Simulation summary

Task: estimate the r2SCAN+rVV10 result for a free-standing (011) film of 5 cation layers cut from polar orthorhombic (Pmn21) HfO2 (indexed on a 3.4 × 5.1 × 3.8 Å cell, at -1.5% biaxial strain, bare, faces named by its polarization as cut) (remark: not checked against measurements).
Answer: tension-positive in-plane stress of the strain-matched bulk in the direction of the 6.71 Å cell edge -5.43 GPa, bulk stress σyy at the same strain (y in-plane and perpendicular to the 6.71 Å cell edge, tension positive) -7.44 GPa and magnitude of the in-plane shear stress along the 6.71 Å cell edge in the bulk crystal at the same strain 0.00 GPa